First-principles data

crystal; system; method; closest C···Mo contact, C of the molecule to Mo of the surface [Å]; closest O···Mo contact, O of the molecule to Mo of the surface [Å]; closest P···Mo contact, P of the molecule to Mo of the surface [Å]; maximum C–C bond elongation in the adsorbed molecule relative to the free molecule [%]; sum of the Bader net atomic charges over the adsorbed molecule [e]
clean Mo(110) surface; phenylphosphonic acid adsorbed, surface cell area 1.12 nm²; r²SCAN+rVV10; 2.18; 2.19; 3.09; 6; -1.41